IrAl(110) / SiO2(0001) α-quartz (O-terminated) coincidence interface containing interstitial B, solute at its lowest-energy site, one per 1.27 nm², with SiO2 strained 1.4% and -0.6% to fit a 10:6 surface-cell match at 0° rotation by r2SCAN (remark: an idealized interface, with no sites tried inside the SiO2; the partner has distorted; the host has moments that may be an artifact) -> d_min(B-O) at the B solute 1.33 Å, B solute charge from Bader analysis 1.16 e, Voronoi atomic volume of segregated B 13.1 Å3